DFT results

formula & space group & case & method & remark & result \\
\hline
cubic GaAs & - & (110) facet, 16.1-Å-thick slab & DFT-PBEsol & - & mean distance to the nearest neighbour 2.453 Å; distance between the film's outermost nuclei 14.58 Å; shortest distance between two atoms 2.435 Å \\
TiTaAl$_4$ & No. 38 & (010) facet, 3.9-Å-thick slab & DFT-PBE & - & mean distance to the nearest neighbour 2.752 Å; distance between the film's outermost nuclei 2.112 Å; shortest distance between two atoms 2.654 Å \\
cristobalite-type GeO$_2$ & No. 92 & (001) facet, 10.8-Å-thick slab & DFT (r2SCAN) & - & mean distance to the nearest neighbour 1.718 Å; distance between the film's outermost nuclei 9.933 Å; shortest distance between two atoms 1.624 Å \\
ordered PtGe$_{0.5}$Si$_{0.5}$ & No. 31 & (100) facet, 7.3-Å-thick slab & DFT-PBE & - & mean distance to the nearest neighbour 2.418 Å; distance between the film's outermost nuclei 5.917 Å; shortest distance between two atoms 2.355 Å \\
NaNbO$_3$ & No. 161 & (11$\bar{2}$0) facet, 8.1-Å-thick slab & DFT (LDA) & - & mean distance to the nearest neighbour 1.932 Å; distance between the film's outermost nuclei 8.817 Å; shortest distance between two atoms 1.729 Å \\
rock-salt ZrC & No. 225 & (110) facet, 8.3-Å-thick slab & DFT-PBEsol & - & mean distance to the nearest neighbour 2.254 Å; distance between the film's outermost nuclei 6.451 Å; shortest distance between two atoms 2.200 Å \\
BaCu$_2$As$_2$ & No. 139 & (101) facet, 7.9-Å-thick slab & DFT (r2SCAN) & - & mean distance to the nearest neighbour 2.559 Å; distance between the film's outermost nuclei 6.650 Å; shortest distance between two atoms 2.330 Å \\
Cd$_2$ZnTe$_3$ & No. 36 & (110) facet, 13.2-Å-thick slab & DFT-PBEsol & - & mean distance to the nearest neighbour 2.668 Å; distance between the film's outermost nuclei 12.63 Å; shortest distance between two atoms 2.560 Å \\
LiAsSe$_2$ & No. 12 & (110) facet, 10.8-Å-thick slab & DFT-PBEsol & doubtful: the cells may differ in a second way, such as a distortion that only some of them made, so their differences needn't come from the stated change & mean distance to the nearest neighbour 2.443 Å; shortest distance between two atoms 2.326 Å \\
KMgAs & P4/nmm & (100) surface, 4.6 Å film & DFT-PBE & - & mean distance to the nearest neighbour 2.812 Å; distance between the film's outermost nuclei 3.577 Å; shortest distance between two atoms 2.595 Å \\
Cs$_6$InAs$_3$ & No. 11 & (010) facet, 9.7-Å-thick slab & DFT-PBE & - & mean distance to the nearest neighbour 3.173 Å; distance between the film's outermost nuclei 9.688 Å; shortest distance between two atoms 2.620 Å \\
MgIn$_3$ & No. 139 & (100) facet, 9.2-Å-thick slab & DFT-PBE & - & mean distance to the nearest neighbour 3.232 Å; distance between the film's outermost nuclei 7.095 Å; shortest distance between two atoms 3.174 Å \\
MgC$_2$ & No. 139 & (001) facet, 16.9-Å-thick slab & DFT (r2SCAN) & - & mean distance to the nearest neighbour 1.565 Å; distance between the film's outermost nuclei 15.33 Å; shortest distance between two atoms 1.252 Å \\
alpha-SnO & P4/nmm & sheet, 1 layer & r2SCAN+rVV10 & - & mean distance to the nearest neighbour 2.221 Å; height between the outermost atoms 2.363 Å; lattice constant a 3.760 Å \\
PdTiMoSe$_6$ & No. 8 & nanosheet, 1L & PBE+D3(BJ) & - & mean distance to the nearest neighbour 2.512 Å; height between the outermost atoms 3.924 Å; lattice constant a 3.244 Å; lattice constant b 18.51 Å \\
MgAl & No. 166 & (10$\bar{1}$0) facet, 6.1-Å-thick slab & DFT-PBEsol & - & mean distance to the nearest neighbour 2.854 Å; distance between the film's outermost nuclei 5.211 Å; shortest distance between two atoms 2.780 Å \\